DFT results

DFT (r2SCAN) run on Ag6BrO5P (space group F-43m, No. 216) finished: lowest zone-centre optic mode frequency (negative when imaginary) = -35.41 cm^-1
HSEsol run on Pb3S2Se2Sn (space group Pmm2, No. 25), under uniaxial strain of +1% in the [100] direction finished: calculated minimum direct band gap = 0.307 eV
MACE-MPA-0 (machine-learned potential) run on Cd2PbSe4Zn (space group Cm, No. 8), under biaxial strain of +0.8% in the (010) plane finished: energy relative to the unstrained structure = 0.669 meV/atom, average in-plane stress (σxx + σyy)/2 (tensile > 0) = 0.444 GPa
HSE12s run on W2Co3PtNi2 (space group Pmm2) finished: volume = 12 Å3/atom
optB86b-vdW run on TaRu (space group Imma) finished: calculated band-gap energy = 0.0 eV
HSE12 run on Ag4Ni (space group Immm, No. 71) finished: density of states within about 0.2 eV of the Fermi energy = 0.259 states/eV per atom
vdW-DF2 run on N6Zn (space group C2, No. 5) finished: hole effective mass (harmonic mean over directions) = 1.728 mₑ, median energy of optical transitions = 5.652 eV
DFT (PBEsol) run on Tl3GaAlSb5 (space group Imm2), -0.8% biaxial strain in the (010) plane finished: volume = 33 Å3/atom
GFN1-xTB (tight binding) run on S2Se4Ti2W (space group P3m1, No. 156) (remark: doubtful: it relaxed to a cell whose proportions differ from the given one's by over 8%) finished: volume = 18 Å3/atom
DFT (r2SCAN) run on AlHfTa (space group P63/mmc, No. 194) finished: elastic modulus C33 = 337.0 GPa, elastic modulus C44 = 66.56 GPa, Poisson's ratio (Voigt–Reuss–Hill average) = 0.273, longitudinal sound velocity vl (polycrystalline) = 4.710 km s⁻¹, transverse acoustic velocity vT in polycrystalline form = 2.632 km s⁻¹, Debye temperature from elastic constants = 331.8 K
DFT (PBEsol) run on Co4CuNi3 (space group P2/m, No. 10), under uniaxial strain of +1% in the [010] direction finished: magnetic moment = 1.0 Bohr magnetons per atom
DFT (r2SCAN) run on SrZnGe2O6 (space group R-3) finished: hole effective mass (harmonic mean over directions) = 2.241 mₑ
hybrid DFT (HSE06) run on GaAl3P3As (space group R3m), on the lattice of GaAl3P3Sb finished: bulk modulus = 65 GPa
r²SCAN+rVV10 run on TaTi5 (space group P-62m, No. 189) finished: density of states within about 0.2 eV of the Fermi energy = 1.326 states/eV per atom
SCAN+rVV10 run on Al6Cu (space group C2/m, No. 12), at 10 GPa finished: volume = 14 Å3/atom
hybrid DFT (HSE06) run on AgLa2Tb (space group Imm2, No. 44) (remark: not the ground state) finished: density of states within about 0.2 eV of the Fermi energy = 0.899 states/eV per atom, spin polarization near EF = -4.85 %, largest local spin magnetic moment μ_spin = 6.217 μ_B
DFT (PBEsol) run on CV2Zr (space group Cmcm, No. 63), under biaxial strain of +2.4% in the (010) plane finished: volume = 13 Å3/atom
DFT (PBEsol) run on Cr5CuSe8 (space group F-43m, No. 216), under biaxial strain of +1.2% in the (001) plane finished: magnetic moment = 1.1 Bohr magnetons per atom
r²SCAN+D3(BJ) run on C6H12 (space group P21/c), at 3 GPa finished: CBM effective mass = 1.35 mₑ
DFT (r2SCAN) run on AsCrIr5 (space group P4/mmm, No. 123) finished: density of states within about 0.2 eV of the Fermi energy = 0.548 states/eV per atom, spin polarization near EF = 22.61 %, largest local spin magnetic moment μ_spin = 1.834 μ_B
DFT (r2SCAN) run on CNNb2 (space group P-3m1, No. 164), under biaxial strain of -0.75% in the (10-10) plane finished: density of states within about 0.4 eV of the Fermi energy = 0.372 states/eV per atom, energy relative to the unstrained structure = 2.674 meV/atom, average in-plane stress (σxx + σyy)/2 (tensile > 0) = -5.070 GPa
DFT (r2SCAN) run on CCr2Mo (space group Cmcm, No. 63) finished: density of states within about 0.2 eV of the Fermi energy = 0.700 states/eV per atom
hybrid DFT (HSE06) run on K2TlPO4 (space group Imm2), -0.75% biaxial strain in the (001) plane finished: calculated band-gap energy = 5.0 eV
hybrid DFT (HSE06) run on InTaO4 (space group P21212) finished: D_calc = 8.193 g/cc, average nearest-neighbor distance = 2.000 Å